First-principles data

At the HSE06 on r2SCAN geometries level, an O atom (bonded to 2 In and 1 Ga; 3.45 Å from the defect) at an O vacancy holding one H (charge -1; as H on metal; the missing O was bonded to 2 In and 1 Zn; nearest metals In at 1.9 Å, Zn at 2.2 Å, In at 2.2 Å, Ga at 3.3 Å and Ga at 3.6 Å) in InGaZnO<sub>4</sub> with an amorphous structure (remark: such values missed their lab check; a learned potential made the glass; it may ionize in a larger cell; metals trap two of the electrons, and in HSE06 such forms are almost never as stable as charge +1; includes a lasting rearrangement of the glass) shows a quadrupole coupling C_Q of ¹⁷O of 5.57 MHz.